FrO2Sc (P4/nmm) by r²SCAN+rVV10 => shear modulus μ 24 GPa, modulus of elasticity 62 GPa
Be2MgSeTe2 (P3m1) by r²SCAN+rVV10 => shear modulus μ 29 GPa, modulus of elasticity 73 GPa
BW2 (Fddd) by DFT (r2SCAN) => shear modulus μ 177 GPa, modulus of elasticity 453 GPa
Ga3OV5 (P6_3/mcm) by DFT (r2SCAN) => shear modulus μ 104 GPa, modulus of elasticity 241 GPa
ScO (Fm-3m) by DFT (r2SCAN) => shear modulus μ 109 GPa, modulus of elasticity 276 GPa
NbTe4Ti (P2_1/m) by r²SCAN+D4 => shear modulus μ 20 GPa, modulus of elasticity 49 GPa
B2GaMo2 (Pmmn) by DFT (r2SCAN) => shear modulus μ 163 GPa, modulus of elasticity 404 GPa
B2O6VZr (R-3) by DFT (r2SCAN) => shear modulus μ 75 GPa, modulus of elasticity 195 GPa
MgCdZn2Se4 (I-4) by DFT (r2SCAN) => shear modulus μ 22 GPa, modulus of elasticity 58 GPa
Al13Ti5Zr2 (P4/mmm) by DFT (r2SCAN) => shear modulus μ 76 GPa, modulus of elasticity 185 GPa
CsNaWOF6 (Cmc21) by DFT (r2SCAN) => shear modulus μ 17 GPa, modulus of elasticity 43 GPa
Ca4Cu3Ga (Pm) by DFT (r2SCAN) => shear modulus μ 18 GPa, modulus of elasticity 46 GPa
Li6MgTe4 (P4_2/nmc) by DFT (r2SCAN) => shear modulus μ 16 GPa, modulus of elasticity 40 GPa
AlO12Sb3Sc2 (P2_1/c) by r²SCAN+rVV10 => shear modulus μ 109 GPa, modulus of elasticity 278 GPa
NiTi2W (Fm-3m) by DFT (PBEsol) => shear modulus μ 85 GPa, modulus of elasticity 221 GPa
HfTe8 (P-31m) by r²SCAN+rVV10 => shear modulus μ 17 GPa, modulus of elasticity 41 GPa
Si39C41 (P1) by DFT (r2SCAN) => shear modulus μ 204 GPa, modulus of elasticity 472 GPa
Cu2HgS2Se2Sn (C2) by DFT (r2SCAN) => shear modulus μ 23 GPa, modulus of elasticity 62 GPa
B2CaGeO6 (C2/c) by DFT (r2SCAN) => shear modulus μ 136 GPa, modulus of elasticity 335 GPa
Al2Cl12Ga2HgS16Zn15 (P-4) by r²SCAN+rVV10 => shear modulus μ 18 GPa, modulus of elasticity 45 GPa
As13Ga10I3 (Pm-3) by DFT (r2SCAN) => shear modulus μ 37 GPa, modulus of elasticity 92 GPa
Ca4SnSe2S3 (P4/nmm) by DFT (r2SCAN) => shear modulus μ 37 GPa, modulus of elasticity 91 GPa
TiNbO3(PO4) (P21) by DFT (r2SCAN) => shear modulus μ 75 GPa, modulus of elasticity 185 GPa
Li2TiN2 (P-3m1) by DFT (r2SCAN) => shear modulus μ 127 GPa, modulus of elasticity 290 GPa
Be3Se4Zn (Pmn2_1) by r²SCAN+rVV10 => shear modulus μ 48 GPa, modulus of elasticity 118 GPa
Ge4Sc7 (C2/m) by DFT (r2SCAN) => shear modulus μ 54 GPa, modulus of elasticity 135 GPa
HfSb2 (I4/mcm) by r²SCAN+rVV10 => shear modulus μ 53 GPa, modulus of elasticity 135 GPa
AgCu4Hf (F-43m) by DFT (r2SCAN) => shear modulus μ 73 GPa, modulus of elasticity 190 GPa
Cu13Ge2 (P-1) by DFT (r2SCAN) => shear modulus μ 46 GPa, modulus of elasticity 124 GPa
AsCuSe (Pnma) by r²SCAN+rVV10 => shear modulus μ 27 GPa, modulus of elasticity 71 GPa
Cu3HfSe4 (P-43m) by DFT (r2SCAN) => shear modulus μ 17 GPa, modulus of elasticity 44 GPa
Hf2N9Ti6W (R3m) by DFT (r2SCAN) => shear modulus μ 159 GPa, modulus of elasticity 402 GPa